Calculated properties

Cr3Si-type Mo₃Si by rev-vdW-DF2 => enthalpy of formation at 298 K (harmonic approximation) -0.301 eV per atom
α-cristobalite SiO₂(101) surface with 4.9 single silanol groups per nm², surface O atom (bonded to Si, and to Si of the adsorbate; 0.3 Å below the adsorbate-free surface's top heavy atom) beside the adsorbed product of the step O-SiMe3* + O3 → O-SiMe2(OOOMe)* (earlier: SiMe3(NMe2) binds at O-H and loses NMe2 as HNMe2), at a coverage of 0.61/nm² by r²SCAN on r²SCAN+rVV10 geometries (remark: the product may have lower forms) => ground-state QTAIM charge of O -1.63 e, Q_Bader of O (final state, incl. core-hole charge) -0.92 e